Simulation summary

With r²SCAN, we obtain for MgGa2 in P-62m a ρ × λ parallel to the c axis of 6.567 10⁻¹⁶ Ω m².
With GGA-PBEsol, we obtain for SnZn2La3 in P4/mmm, No. 123 (at the lattice parameters of La3Zn2Al) a ρ × λ parallel to the c axis of 16.99 10⁻¹⁶ Ω m².